## La₃S₈Y₅ in R-3m
r2SCAN meta-GGA results
unscreened plasma energy of free electrons: 5.59 eV
least unscreened plasma energy over polarisations: 5.52 eV
lowest plasmon: 2.99 eV
width of clear window above plasmon: 0.00 eV
plasmonic quality −ε1/ε2 at 633 nm: 2.1
sunlight absorbed by an opaque piece: 28 %

## PtZn2In in P63/mmc
r2SCAN meta-GGA results
unscreened plasma energy of free electrons: 6.37 eV
least unscreened plasma energy over polarisations: 5.05 eV
lowest plasmon: 12.82 eV
sunlight absorbed by an opaque piece: 37 %
daylight through a 10 nm film: 20 %
width of hyperbolic range: 0.00 eV

## Au₆Ti₂Zn in C2/m
r2SCAN meta-GGA results
unscreened plasma energy of free electrons: 3.15 eV
least unscreened plasma energy over polarisations: 2.76 eV
lowest plasmon: 11.27 eV
sunlight absorbed by an opaque piece: 46 %
daylight through a 10 nm film: 22 %
width of hyperbolic range: 0.00 eV

## GaIr₂Sn₃Sr₂ in Cm
r2SCAN meta-GGA results
unscreened plasma energy of free electrons: 3.88 eV
least unscreened plasma energy over polarisations: 2.97 eV
lowest plasmon: 13.45 eV
plasmonic quality −ε1/ε2 at 633 nm: 0.16
sunlight absorbed by an opaque piece: 47 %
daylight through a 10 nm film: 38 %

## Cu₂In₃Mg₃Pd in P-62m
r2SCAN meta-GGA results
unscreened plasma energy of free electrons: 6.01 eV
least unscreened plasma energy over polarisations: 5.85 eV
lowest plasmon: 11.69 eV
plasmonic quality −ε1/ε2 at 633 nm: 0.61
sunlight absorbed by an opaque piece: 23 %
daylight through a 10 nm film: 18 %

## MgZrAu in P63/mmc
r2SCAN meta-GGA results
unscreened plasma energy of free electrons: 3.96 eV
least unscreened plasma energy over polarisations: 3.28 eV
lowest plasmon: 12.68 eV
sunlight absorbed by an opaque piece: 45 %
daylight through a 10 nm film: 25 %
width of hyperbolic range: 0.00 eV

## AlIrNbNi in I-4m2
r2SCAN meta-GGA results
unscreened plasma energy of free electrons: 1.52 eV
least unscreened plasma energy over polarisations: 1.25 eV
lowest plasmon: 20.76 eV
sunlight absorbed by an opaque piece: 45 %
daylight through a 10 nm film: 18 %
width of hyperbolic range: 0.00 eV

## La2NiRhSn4 in Amm2
r2SCAN meta-GGA results
unscreened plasma energy of free electrons: 3.94 eV
least unscreened plasma energy over polarisations: 2.62 eV
lowest plasmon: 13.48 eV
sunlight absorbed by an opaque piece: 48 %
daylight through a 10 nm film: 32 %
width of hyperbolic range: 0.00 eV

## CaMg₅Sn₂ in Immm
r2SCAN meta-GGA results
unscreened plasma energy of free electrons: 2.96 eV
least unscreened plasma energy over polarisations: 2.66 eV
lowest plasmon: 11.87 eV
sunlight absorbed by an opaque piece: 43 %
daylight through a 10 nm film: 14 %
width of hyperbolic range: 0.00 eV

## Mg2Pt9Zn in P4/mmm
r2SCAN meta-GGA results
unscreened plasma energy of free electrons: 5.87 eV
least unscreened plasma energy over polarisations: 5.51 eV
lowest plasmon: 20.20 eV
plasmonic quality −ε1/ε2 at 633 nm: 0.30
sunlight absorbed by an opaque piece: 31 %
daylight through a 10 nm film: 16 %

## RhScSn₄ in I4/mcm
r2SCAN meta-GGA results
unscreened plasma energy of free electrons: 2.98 eV
least unscreened plasma energy over polarisations: 2.92 eV
lowest plasmon: 14.83 eV
sunlight absorbed by an opaque piece: 41 %
daylight through a 10 nm film: 21 %
width of hyperbolic range: 0.00 eV

## In₂SnZr₉ in P4/mmm
r2SCAN meta-GGA results
unscreened plasma energy of free electrons: 3.38 eV
least unscreened plasma energy over polarisations: 3.23 eV
lowest plasmon: 15.77 eV
plasmonic quality −ε1/ε2 at 633 nm: 0.15
sunlight absorbed by an opaque piece: 38 %
daylight through a 10 nm film: 22 %